Crystal, Case, Theory, Net spin on the atom (in its Voronoi cell) [electrons]
4H-silicon carbide, "N_{C}–Cl_{C} pair, 4H polytype, charge -1, spin 1/2, on the hexagonal site of C and the hexagonal site of C, about C1 symmetry, nucleus: C with 4 Si at 1.88 to 1.89 Å, 4.42 Å from the atom with the most spin", r2SCAN on HSE06 geometries, 0.016